Simulation summary

| compound | case | functional | remark | result |
|---|---|---|---|---|
| a-In-Ga-O (cation ratio In:Ga = 2:1) | In atom (bonded to 6 O; 2.58 Å from the defect) at interstitial H (charge -1; as a hydroxyl; nearest metals Ga at 2.4 Å, In at 2.5 Å, In at 2.6 Å, In at 2.6 Å and In at 2.9 Å) | LAK on r2SCAN geometries | such values missed their lab check, which had only other elements; a learned potential made the glass; it may ionize in a larger cell; metals trap two of the electrons, and in HSE06 such forms are almost never as stable as charge +1 | ¹¹⁵In C_Q 128 MHz |
| amorphous InGaZnO_x (In/Ga/Zn molar ratio 3/2/1) | In atom (bonded to 6 O and 1 H; to 6 O without the defect; 2.32 Å from the defect) at interstitial H (charge -1; as H on metal; nearest metals Ga at 1.5 Å, In at 2.3 Å, Ga at 3.4 Å, Ga at 3.7 Å and Zn at 3.8 Å) | HSE06 on r2SCAN geometries | such values missed their lab check, which had only other elements; a learned potential made the glass; usually not the lowest form at this charge; includes a lasting rearrangement of the glass; the sign means little, as η is near 1 | ¹¹⁵In C_Q -159 MHz |
| amorphous InGaZnO_x (In/Ga/Zn molar ratio 2/1/3) | In atom (bonded to 6 O; 2.70 Å from the defect) at interstitial H (charge +1; as a hydroxyl; nearest metals Ga at 2.4 Å, Zn at 2.6 Å, Zn at 2.7 Å, In at 2.7 Å and Ga at 3.0 Å) | LAK on r2SCAN geometries | such values missed their lab check, which had only other elements; a learned potential made the glass | ¹¹⁵In C_Q -189 MHz |
| amorphous InGaZnO_x (In/Ga/Zn molar ratio 2/1/1) | In atom (bonded to 6 O at 2.12 to 2.30 Å), pristine, quenched model 8 | DFT-r2SCAN | such values missed their lab check, which had only other elements; a learned potential made the glass | ¹¹⁵In C_Q -98 MHz; asymmetry η_Q of the quadrupole coupling tensor 0.85 |
| amorphous In2O3 | In atom (bonded to 5 O; 2.77 Å from the defect) at an O vacancy holding two H (charge +2; as one H on metal and a hydroxyl; the missing O was bonded to 4 In; nearest metals In at 2.1 Å, In at 2.1 Å, In at 2.4 Å, In at 2.6 Å and In at 3.5 Å) | HSE06 on r2SCAN geometries | such values missed their lab check, which had only other elements; a learned potential made the glass | ¹¹⁵In C_Q -183 MHz |
| a-In-Ga-O (cation ratio In:Ga = 1:2) | In atom (bonded to 5 O; 3.45 Å from the defect) at interstitial H (charge -1; as H on metal; nearest metals In at 1.8 Å, Ga at 2.3 Å, Ga at 2.5 Å, In at 3.0 Å and In at 3.1 Å) | DFT-r2SCAN | such values missed their lab check, which had only other elements; a learned potential made the glass; usually not the lowest form at this charge | ¹¹⁵In C_Q 330 MHz; asymmetry η_Q of the quadrupole coupling tensor 0.86 |
| amorphous InGaZnO_x (In/Ga/Zn molar ratio 4/1/1) | In atom (bonded to 6 O; 3.52 Å from the defect) at an O vacancy with one H 3.2 Å away (charge -1; as H on metal; the missing O was bonded to 2 In, 1 Ga and 1 Zn; the metals nearest to the vacant site are Ga at 1.5 Å, In at 1.9 Å, In at 2.1 Å, Ga at 3.7 Å and In at 3.8 Å) | LAK on r2SCAN geometries | such values missed their lab check, which had only other elements; a learned potential made the glass; it may ionize in a larger cell; metals trap two of the electrons, and in HSE06 such forms are almost never as stable as charge +1; includes a lasting rearrangement of the glass | ¹¹⁵In C_Q 94 MHz |
| amorphous InGaZnO_x (In/Ga/Zn molar ratio 10/1/1) | In atom (bonded to 6 O; 3.55 Å from the defect) at interstitial H (charge -1; as H on metal; nearest metals Ga at 1.6 Å, In at 2.9 Å, In at 3.1 Å, Zn at 3.2 Å and In at 3.3 Å) | HSE06 on r2SCAN geometries | such values missed their lab check, which had only other elements; a learned potential made the glass; the structure isn't a minimum in HSE06; usually not the lowest form at this charge | ¹¹⁵In C_Q -191 MHz |
| a-In-Ga-O (cation ratio In:Ga = 1:1) | In atom (neighbours O at 2.07, 2.07, 2.13, 2.17 and 2.18 Å; nearest metal Ga at 3.14 Å; 2.66 Å from the defect) at interstitial H (charge +1; as a hydroxyl; nearest metals In at 2.7 Å, In at 2.7 Å, In at 2.8 Å, Ga at 3.0 Å and Ga at 3.4 Å) | HSE06 on r2SCAN geometries | such values missed their lab check, which had only other elements; a learned potential made the glass; the sign means little, as η is near 1 | ¹¹⁵In C_Q 72 MHz; asymmetry η_Q of the quadrupole coupling tensor 0.92 |
| a-In-Zn-O (cation ratio In:Zn = 1:5) | In atom (bonded to 5 O; 2.83 Å from the defect) at an O vacancy holding two H (charge 0; as two H on metals; the missing O was bonded to 2 In and 2 Zn; nearest metals Zn at 2.1 Å, Zn at 2.1 Å, In at 2.2 Å, In at 2.8 Å and Zn at 3.2 Å) | LAK on r2SCAN geometries | such values missed their lab check, which had only other elements; a learned potential made the glass | ¹¹⁵In C_Q 248 MHz |
| amorphous InGaZnO_x (In/Ga/Zn molar ratio 2/3/1) | In atom (bonded to 6 O; to 5 O without the defect; 2.99 Å from the defect) at interstitial H (charge +1; as a hydroxyl; nearest metals Zn at 2.3 Å, Zn at 2.4 Å, Ga at 2.4 Å, Ga at 2.5 Å and In at 3.0 Å) | DFT-r2SCAN | such values missed their lab check, which had only other elements; a learned potential made the glass; the sign means little, as η is near 1 | ¹¹⁵In C_Q 131 MHz; asymmetry η_Q of the quadrupole coupling tensor 0.91 |
| amorphous In-Zn oxide (In:Zn = 1:2) | In atom (bonded to 4 O and 1 H; to 5 O without the defect; 1.95 Å from the defect) at an O vacancy holding one H (charge +1; as H on metal; the missing O was bonded to 2 In and 2 Zn; nearest metals Zn at 1.9 Å, In at 2.1 Å, In at 2.2 Å, Zn at 2.7 Å and Zn at 3.4 Å) | HSE06 on r2SCAN geometries | such values missed their lab check, which had only other elements; a learned potential made the glass; includes a lasting rearrangement of the glass | ¹¹⁵In C_Q 265 MHz |
| amorphous In-Zn oxide (In:Zn = 5:1) | In atom (bonded to 4 O at 2.03 to 2.14 Å), defect-free, quenched sample 5 | DFT-r2SCAN | such values missed their lab check, which had only other elements; a learned potential made the glass | ¹¹⁵In C_Q 284 MHz; asymmetry η_Q of the quadrupole coupling tensor 0.64 |
| amorphous InGaZnO_x (In/Ga/Zn molar ratio 1/3/6) | In atom (bonded to 6 O; 3.27 Å from the defect) at interstitial H (charge -1; as H on metal; nearest metals Zn at 1.6 Å, Zn at 1.8 Å, Ga at 2.5 Å, Zn at 3.1 Å and In at 3.2 Å) | LAK on r2SCAN geometries | such values missed their lab check, which had only other elements; a learned potential made the glass; usually not the lowest form at this charge | ¹¹⁵In C_Q -113 MHz |
| amorphous In-Ga-Zn oxide (In:Ga:Zn = 3:1:1) | In atom (bonded to 6 O; 3.68 Å from the defect) at an O vacancy (charge +2; the missing O was bonded to 2 In and 1 Ga; nearest metals Ga at 2.1 Å, In at 2.2 Å, In at 2.3 Å, In at 3.2 Å and Zn at 3.3 Å) | HSE06 on r2SCAN geometries | such values missed their lab check, which had only other elements; a learned potential made the glass; includes a lasting rearrangement of the glass | ¹¹⁵In C_Q -276 MHz |
| amorphous In-Zn oxide (In:Zn = 1:1) | In atom (bonded to 6 O at 2.12 to 2.27 Å), defect-free, quenched sample 6 | DFT-r2SCAN | such values missed their lab check, which had only other elements; a learned potential made the glass | ¹¹⁵In C_Q 97 MHz; asymmetry η_Q of the quadrupole coupling tensor 0.79 |